Compound, Symmetry, Functional, Result
RaGeF6, R-3, r2SCAN, electron effective mass 0.54 m_e
K3SnF7, "Cm, no. 8", r2SCAN, calculated least direct gap with spin-orbit coupling 5.31 eV
LiZrSbS4, "Imma, no. 74", r2SCAN, electron mass (along a) 0.33 m_e; electron mass (along b) 0.98 m_e; electron mass (along c) 11 m_e
AgZn2In2, C2/c, r2SCAN, unscreened plasma energy of free electrons 7.24 eV; least unscreened plasma energy over polarisations 6.33 eV; lowest plasmon 10.54 eV; plasmonic quality −ε1/ε2 at 633 nm 1.2; sunlight absorbed by an opaque piece 18 %; daylight through a 10 nm film 16 %
Ti2Te3, "C2/m, no. 12", r2SCAN, elastic constant (C44) 35.6 GPa; elastic constant (C55) 29.6 GPa; elastic constant (C66) 39.7 GPa; elastic constant (C15) 1.1 GPa; elastic constant (C25) -2.6 GPa; elastic constant (C35) -7.8 GPa
ScMgRu4Ga2, P4/mmm, r2SCAN, mean Bader basin volume (Sc) 9.3 Å³; mean Bader basin volume (Mg) 4.8 Å³; mean Bader basin volume (Ru) 19.1 Å³; mean Bader basin volume (Ga) 12.7 Å³
CoRuRh2, "P4/mmm, no. 123", r2SCAN, states at the Fermi level per eV per atom of its element (Co 3d) 0.94; states at the Fermi level per eV per atom of its element (Ru 4d) 1.01; states at the Fermi level per eV per atom of its element (Rh 4d) 0.66
C16H32In2N4, P-1, r2SCAN+rVV10, electron density of states mass 4.5 m_e; effective density of conduction states at 300 K 2.4e+20 per cm³; distance to the next conduction band 0.26 eV; hole mass 2.8 m_e; hole density of states mass 3.3 m_e; effective density of valence states at 300 K 1.5e+20 per cm³